Simulation summary

WMoTaZrSi$_8$ (No. 3) by PBE → density of states within about 0.4 eV of the Fermi level 0.349 states/eV per atom